- RhNi₈Se₈ in Fm-3m: DFT-r2SCAN slope of ln(magnetic moment) vs. ln(volume) 1.00, hydrostatic bulk modulus 105 GPa
- GaCoNa₂O₄ in R-3m: r2SCAN+U mean Bader basin volume V_Bader of Na 7.3 Å3, mean Bader basin volume V_Bader of Co 7.7 Å3, mean Bader basin volume V_Bader of Ga 7.0 Å3, mean Bader basin volume V_Bader of O 12.1 Å3
- CsCaTiCl6 in C2: DFT-HSE06 computed direct gap E_g^dir 2.79 eV
- PdFrIO₆ in P312: DFT-r2SCAN m_h* (ab plane) 4.7 mₑ
- In₂S₃ (indium sulfide) in Cmc2₁: r2SCAN+rVV10 elastic stiffness C11 97.5 GPa, elastic stiffness C12 24.9 GPa, elastic stiffness C13 39.3 GPa, elastic stiffness C22 41.6 GPa, elastic stiffness C23 12.5 GPa, elastic stiffness C33 123 GPa
- Ba2In2Ge2As in C2/m: DFT-r2SCAN volume-normalized absorption cross section of a small nanosphere in water (400–700 nm) 14 μm²/μm³, volume-normalized absorption cross section of a small nanosphere in water (700–1350 nm) 4.0 μm²/μm³
- Rh₄Y₃Ca in P4/mmm: DFT-r2SCAN wavelength at the reflectance minimum 450 nm, R at the reflectance dip 32 %
- Au₂KCs₃As₂ in Pm: r2SCAN+rVV10 avg. Bader charge (Cs) 0.70 e, avg. Bader charge (K) 0.77 e, avg. Bader charge (Au) -0.55 e, avg. Bader charge (As) -0.89 e